Simulation summary

Task: estimate the DFT-r2SCAN result for SrCaB2O5 (#61).
Answer: K/μ 2.13, longitudinal sound velocity 6.19 km s⁻¹, shear-wave speed cs 3.33 km s⁻¹, mean acoustic wave velocity 3.72 km s⁻¹, Debye characteristic temperature 476 K and amorphous limit of the lattice thermal conductivity 1.3 W m⁻¹ K⁻¹

Task: estimate the DFT-r2SCAN result for CrFe3Sb4 (#164) (remark: metallic, and in good metals electrons carry most of the heat).
Answer: K/μ 1.60, longitudinal sound velocity 4.29 km s⁻¹, shear-wave speed cs 2.51 km s⁻¹, mean acoustic wave velocity 2.78 km s⁻¹, Debye characteristic temperature 309 K and amorphous limit of the lattice thermal conductivity 0.72 W m⁻¹ K⁻¹

Task: estimate the DFT-r2SCAN result for LaZn2In2 (#139) (remark: metallic, and in good metals electrons carry most of the heat).
Answer: K/μ 1.56, longitudinal sound velocity 4.20 km s⁻¹, shear-wave speed cs 2.47 km s⁻¹, mean acoustic wave velocity 2.74 km s⁻¹, Debye characteristic temperature 289 K and amorphous limit of the lattice thermal conductivity 0.64 W m⁻¹ K⁻¹

Q: What does DFT-r2SCAN give for Y6GaAs2Se3 (#12) (remark: metallic, and in good metals electrons carry most of the heat)?
A: The K/μ is 1.56, the longitudinal sound velocity is 5.01 km s⁻¹, the shear-wave speed cs is 2.95 km s⁻¹, the mean acoustic wave velocity is 3.27 km s⁻¹, the Debye characteristic temperature is 334 K and the amorphous limit of the lattice thermal conductivity is 0.72 W m⁻¹ K⁻¹.

Task: estimate the DFT-r2SCAN result for TaFe4Al3 (P4/mmm) (remark: metallic, and in good metals electrons carry most of the heat).
Answer: K/μ 1.42, longitudinal sound velocity 6.14 km s⁻¹, shear-wave speed cs 3.70 km s⁻¹, mean acoustic wave velocity 4.09 km s⁻¹, Debye characteristic temperature 520 K and amorphous limit of the lattice thermal conductivity 1.4 W m⁻¹ K⁻¹

Q: What does r2SCAN+U give for ZnSnVF6 (P-31c)?
A: The K/μ is 3.48, the longitudinal sound velocity is 4.77 km s⁻¹, the shear-wave speed cs is 2.18 km s⁻¹, the mean acoustic wave velocity is 2.45 km s⁻¹, the Debye characteristic temperature is 301 K and the amorphous limit of the lattice thermal conductivity is 0.86 W m⁻¹ K⁻¹.

Q: What does r2SCAN+rVV10 give for FeTaTe3 (#11)?
A: The K/μ is 1.36, the longitudinal sound velocity is 2.75 km s⁻¹, the shear-wave speed cs is 1.68 km s⁻¹, the mean acoustic wave velocity is 1.85 km s⁻¹, the Debye characteristic temperature is 184 K and the amorphous limit of the lattice thermal conductivity is 0.38 W m⁻¹ K⁻¹.

Q: What does DFT-r2SCAN give for SrPd2Ag4 (#139) (remark: metallic, and in good metals electrons carry most of the heat)?
A: The K/μ is 3.25, the longitudinal sound velocity is 3.80 km s⁻¹, the shear-wave speed cs is 1.77 km s⁻¹, the mean acoustic wave velocity is 2.00 km s⁻¹, the Debye characteristic temperature is 222 K and the amorphous limit of the lattice thermal conductivity is 0.57 W m⁻¹ K⁻¹.

Q: What does DFT-r2SCAN give for K2Ta4O11 (#167)?
A: The K/μ is 3.65, the longitudinal sound velocity is 5.78 km s⁻¹, the shear-wave speed cs is 2.59 km s⁻¹, the mean acoustic wave velocity is 2.92 km s⁻¹, the Debye characteristic temperature is 376 K and the amorphous limit of the lattice thermal conductivity is 1.1 W m⁻¹ K⁻¹.

Q: What does DFT-r2SCAN give for SrMgAgIn2 (#44) (remark: metallic, and in good metals electrons carry most of the heat)?
A: The K/μ is 2.57, the longitudinal sound velocity is 3.53 km s⁻¹, the shear-wave speed cs is 1.79 km s⁻¹, the mean acoustic wave velocity is 2.00 km s⁻¹, the Debye characteristic temperature is 200 K and the amorphous limit of the lattice thermal conductivity is 0.45 W m⁻¹ K⁻¹.

Q: What does DFT-r2SCAN give for SrPdGaSn (R3m) (remark: metallic, and in good metals electrons carry most of the heat)?
A: The K/μ is 2.17, the longitudinal sound velocity is 3.89 km s⁻¹, the shear-wave speed cs is 2.08 km s⁻¹, the mean acoustic wave velocity is 2.33 km s⁻¹, the Debye characteristic temperature is 237 K and the amorphous limit of the lattice thermal conductivity is 0.53 W m⁻¹ K⁻¹.

Q: What does DFT-r2SCAN give for Ta2V3B6 (#65) (remark: metallic, and in good metals electrons carry most of the heat)?
A: The K/μ is 1.26, the longitudinal sound velocity is 8.08 km s⁻¹, the shear-wave speed cs is 5.01 km s⁻¹, the mean acoustic wave velocity is 5.53 km s⁻¹, the Debye characteristic temperature is 776 K and the amorphous limit of the lattice thermal conductivity is 2.2 W m⁻¹ K⁻¹.

Task: estimate the r2SCAN+rVV10 result for C26H16N4O4 (#2).
Answer: K/μ 2.53, longitudinal sound velocity 3.91 km s⁻¹, shear-wave speed cs 1.99 km s⁻¹, mean acoustic wave velocity 2.23 km s⁻¹, Debye characteristic temperature 317 K and amorphous limit of the lattice thermal conductivity 1.0 W m⁻¹ K⁻¹

Task: estimate the r2SCAN+rVV10 result for C10H6CaN4O4 (#141).
Answer: K/μ 3.04, longitudinal sound velocity 4.98 km s⁻¹, shear-wave speed cs 2.38 km s⁻¹, mean acoustic wave velocity 2.68 km s⁻¹, Debye characteristic temperature 362 K and amorphous limit of the lattice thermal conductivity 1.1 W m⁻¹ K⁻¹

Task: estimate the DFT-r2SCAN result for Mg3Zn2 (#136) (remark: metallic, and in good metals electrons carry most of the heat).
Answer: K/μ 1.98, longitudinal sound velocity 5.00 km s⁻¹, shear-wave speed cs 2.75 km s⁻¹, mean acoustic wave velocity 3.07 km s⁻¹, Debye characteristic temperature 344 K and amorphous limit of the lattice thermal conductivity 0.83 W m⁻¹ K⁻¹

Task: estimate the DFT-r2SCAN result for La2WO4(TeO3)2 (#15).
Answer: K/μ 2.15, longitudinal sound velocity 4.57 km s⁻¹, shear-wave speed cs 2.45 km s⁻¹, mean acoustic wave velocity 2.74 km s⁻¹, Debye characteristic temperature 332 K and amorphous limit of the lattice thermal conductivity 0.88 W m⁻¹ K⁻¹

Q: What does DFT-r2SCAN give for CaCuGa2 (#63) (remark: metallic, and in good metals electrons carry most of the heat)?
A: The K/μ is 1.65, the longitudinal sound velocity is 4.28 km s⁻¹, the shear-wave speed cs is 2.48 km s⁻¹, the mean acoustic wave velocity is 2.75 km s⁻¹, the Debye characteristic temperature is 310 K and the amorphous limit of the lattice thermal conductivity is 0.74 W m⁻¹ K⁻¹.

Task: estimate the DFT-r2SCAN result for Rh2TaSn (I4/mmm) (remark: metallic, and in good metals electrons carry most of the heat).
Answer: K/μ 3.27, longitudinal sound velocity 4.90 km s⁻¹, shear-wave speed cs 2.28 km s⁻¹, mean acoustic wave velocity 2.57 km s⁻¹, Debye characteristic temperature 303 K and amorphous limit of the lattice thermal conductivity 0.83 W m⁻¹ K⁻¹

Task: estimate the DFT-r2SCAN result for La3Ni2In7 (#65) (remark: metallic, and in good metals electrons carry most of the heat).
Answer: K/μ 2.21, longitudinal sound velocity 3.84 km s⁻¹, shear-wave speed cs 2.04 km s⁻¹, mean acoustic wave velocity 2.28 km s⁻¹, Debye characteristic temperature 233 K and amorphous limit of the lattice thermal conductivity 0.52 W m⁻¹ K⁻¹

Task: estimate the DFT-r2SCAN result for lithium lutetium fluoride (LiLuF4) (#88).
Answer: K/μ 2.61, longitudinal sound velocity 4.75 km s⁻¹, shear-wave speed cs 2.39 km s⁻¹, mean acoustic wave velocity 2.68 km s⁻¹, Debye characteristic temperature 354 K and amorphous limit of the lattice thermal conductivity 1.0 W m⁻¹ K⁻¹

Q: What does r2SCAN+rVV10 give for VWSe4 (#187)?
A: The K/μ is 1.53, the longitudinal sound velocity is 3.46 km s⁻¹, the shear-wave speed cs is 2.04 km s⁻¹, the mean acoustic wave velocity is 2.26 km s⁻¹, the Debye characteristic temperature is 246 K and the amorphous limit of the lattice thermal conductivity is 0.56 W m⁻¹ K⁻¹.

Q: What does DFT-r2SCAN give for Ca6AuGa5 (#65) (remark: metallic, and in good metals electrons carry most of the heat)?
A: The K/μ is 1.88, the longitudinal sound velocity is 4.10 km s⁻¹, the shear-wave speed cs is 2.29 km s⁻¹, the mean acoustic wave velocity is 2.55 km s⁻¹, the Debye characteristic temperature is 262 K and the amorphous limit of the lattice thermal conductivity is 0.58 W m⁻¹ K⁻¹.

Q: What does DFT-r2SCAN give for WCrCoIr (#47) (remark: metallic, and in good metals electrons carry most of the heat)?
A: The K/μ is 1.67, the longitudinal sound velocity is 5.11 km s⁻¹, the shear-wave speed cs is 2.95 km s⁻¹, the mean acoustic wave velocity is 3.28 km s⁻¹, the Debye characteristic temperature is 413 K and the amorphous limit of the lattice thermal conductivity is 1.1 W m⁻¹ K⁻¹.

Q: What does DFT-r2SCAN give for Ta4WGeB2 (#140) (remark: metallic, and in good metals electrons carry most of the heat)?
A: The K/μ is 1.49, the longitudinal sound velocity is 5.80 km s⁻¹, the shear-wave speed cs is 3.45 km s⁻¹, the mean acoustic wave velocity is 3.82 km s⁻¹, the Debye characteristic temperature is 474 K and the amorphous limit of the lattice thermal conductivity is 1.2 W m⁻¹ K⁻¹.

Task: estimate the DFT-r2SCAN result for antiperovskite Mn3SnN (remark: metallic, and in good metals electrons carry most of the heat).
Answer: K/μ 1.52, longitudinal sound velocity 4.84 km s⁻¹, shear-wave speed cs 2.86 km s⁻¹, mean acoustic wave velocity 3.17 km s⁻¹, Debye characteristic temperature 395 K and amorphous limit of the lattice thermal conductivity 1.0 W m⁻¹ K⁻¹

Q: What does DFT-r2SCAN give for Pt2Zn13 (#2) (remark: metallic, and in good metals electrons carry most of the heat)?
A: The K/μ is 2.36, the longitudinal sound velocity is 3.86 km s⁻¹, the shear-wave speed cs is 2.01 km s⁻¹, the mean acoustic wave velocity is 2.25 km s⁻¹, the Debye characteristic temperature is 275 K and the amorphous limit of the lattice thermal conductivity is 0.74 W m⁻¹ K⁻¹.

Q: What does DFT-r2SCAN give for Sr2RhAu (P21/m) (remark: metallic, and in good metals electrons carry most of the heat)?
A: The K/μ is 2.09, the longitudinal sound velocity is 3.13 km s⁻¹, the shear-wave speed cs is 1.70 km s⁻¹, the mean acoustic wave velocity is 1.89 km s⁻¹, the Debye characteristic temperature is 187 K and the amorphous limit of the lattice thermal conductivity is 0.40 W m⁻¹ K⁻¹.

Task: estimate the DFT-r2SCAN result for Y6P5Se (#12) (remark: metallic, and in good metals electrons carry most of the heat).
Answer: K/μ 1.40, longitudinal sound velocity 6.18 km s⁻¹, shear-wave speed cs 3.73 km s⁻¹, mean acoustic wave velocity 4.13 km s⁻¹, Debye characteristic temperature 432 K and amorphous limit of the lattice thermal conductivity 0.94 W m⁻¹ K⁻¹

Q: What does DFT-r2SCAN give for HfFe4Ga (#216) (remark: metallic, and in good metals electrons carry most of the heat)?
A: The K/μ is 1.63, the longitudinal sound velocity is 4.53 km s⁻¹, the shear-wave speed cs is 2.63 km s⁻¹, the mean acoustic wave velocity is 2.92 km s⁻¹, the Debye characteristic temperature is 365 K and the amorphous limit of the lattice thermal conductivity is 0.96 W m⁻¹ K⁻¹.

Q: What does r2SCAN+rVV10 give for Mg4CdTe5 (#156)?
A: The K/μ is 3.07, the longitudinal sound velocity is 3.67 km s⁻¹, the shear-wave speed cs is 1.75 km s⁻¹, the mean acoustic wave velocity is 1.97 km s⁻¹, the Debye characteristic temperature is 181 K and the amorphous limit of the lattice thermal conductivity is 0.38 W m⁻¹ K⁻¹.

Task: estimate the DFT-r2SCAN result for La3IrGa (P-1) (remark: metallic, and in good metals electrons carry most of the heat).
Answer: K/μ 3.53, longitudinal sound velocity 2.76 km s⁻¹, shear-wave speed cs 1.25 km s⁻¹, mean acoustic wave velocity 1.41 km s⁻¹, Debye characteristic temperature 137 K and amorphous limit of the lattice thermal conductivity 0.31 W m⁻¹ K⁻¹

Q: What does DFT-r2SCAN give for La3Ru2Ag (P4/mmm) (remark: metallic, and in good metals electrons carry most of the heat)?
A: The K/μ is 4.20, the longitudinal sound velocity is 3.38 km s⁻¹, the shear-wave speed cs is 1.44 km s⁻¹, the mean acoustic wave velocity is 1.62 km s⁻¹, the Debye characteristic temperature is 167 K and the amorphous limit of the lattice thermal conductivity is 0.42 W m⁻¹ K⁻¹.